Computed values

crystal; symmetry; system; functional; remark; result
added Sb atom in a-Al2O3; -; EF halfway between the valence and conduction band edges; PBEsol on r²SCAN geometries; "not checked against measurements; a learned potential made the glass"; energetically favored charge state 1 e
BN; F-43m; O on N's site, charge 0, spin 1/2, about Td symmetry, nucleus: N with 4 B at 1.56 to 1.57 Å, 3.88 Å from the atom with the most spin, mean of 12 alike; r²SCAN on HSE06 geometries; "this charge is never the stable one; may not be the lowest state of this charge; not fully relaxed; the cell is far too small for this state"; "e²Qq/h (¹⁴N) 0.05 MHz; net spin within the atom's Voronoi cell 0.004 electrons"
zirconium iridium boride ZrIr3B4; P63/m, #176; r2SCAN-relaxed structure; r²SCAN; -; "a-axis ρ₀λ figure of merit in the constant-mean-free-path approximation 28.4 ×10⁻¹⁶ Ω m²; (ρ₀λ)_c, constant mean free path 11.5 ×10⁻¹⁶ Ω m²; ρ0λ from the directionally averaged conductivity in the constant-mean-free-path approximation 19.0 ×10⁻¹⁶ Ω m²"
BCl3 on the 2×1 Ge(100) surface, each dimer half OH- and half H-terminated, with the OH ends all on one side of the row; -; coverage 0.78 per nm², reacted: split into BOHCl2 (with OH from the surface, unbound) and Cl (on Ge), 1 B-Cl bond opened; rev-vdW-DF2//r²SCAN+rVV10; "not checked against measurements; other products may be lower"; adsorption energy of the reacted state relative to the gas-phase molecule (negative if exothermic) -1.78 eV
LaMgRh intermetallic; Pnma, #62; r²SCAN geometry, b < a < c setting; HSE; -; "a-axis ρ₀λ figure of merit in the constant-mean-free-path approximation 30.0 ×10⁻¹⁶ Ω m²; ρλ along the b axis at constant λ 18.4 ×10⁻¹⁶ Ω m²; (ρ₀λ)_c, constant mean free path 43.0 ×10⁻¹⁶ Ω m²; ρ0λ from the directionally averaged conductivity in the constant-mean-free-path approximation 27.0 ×10⁻¹⁶ Ω m²"
surface reaction Al(CH3)2(ads) + MoF6(ads) → Al(CH3)2F(ads) + MoF5(ads) on Mo(110); -; -; r²SCAN+rVV10//rev-vdW-DF2; "this method puts whole depositions too far uphill; an adsorbed state has a lower form, perhaps behind a barrier; a pose with a barely broken bond is lower"; reaction energy E_rxn, non-interacting separate adsorbates -2.30 eV
host In-O bond close to the interface of an amorphous HfO2 film on amorphous In2O3; -; 0.5 Å into the amorphous In2O3 from interface 1, total charge 0, reaction: among the atoms of In-O + H2, a step that breaks In-O, In-O, In-O, In-O, In-O, In-O and H-H and forms In-O, In-O, In-O, In-H, In-H, In-O, In-O, In-O and O-H; r²SCAN+rVV10; "one path at one site in one model; not checked against measurements"; "energy change from the isolated neutral site and gaseous H2 to the initial state 0.98 eV; final-state energy on the reaction path, measured from the unreacted neutral site and isolated H2 0.32 eV"
Mo3Al intermetallic; Pm-3n, #223; oxygen hopping between interstitial positions; PBEsol on rescaled r²SCAN geometries; not checked against measurements; "Em (3D diffusion, without ZPE) 0.36 eV; activation energy for three-dimensional migration including r2SCAN zero-point energy 0.33 eV"